Crystal; Case; Functional; Remark; Energy change from the stoichiometric interface (relative to N2 at 0 K, uncorrected) [eV per N removed]
Ru(0001)/w-AlN(0001)/Ru(0001) junction in short circuit; 8 cation planes thick, hcp Ru strained to fit the film, abrupt single-domain model, with 1/3 N removed for each outermost cation at its top interface, polarized away from the top interface; LDA on r2SCAN+rVV10 geometries; "not checked against measurements; includes any change in the interface's reconstruction"; 2.98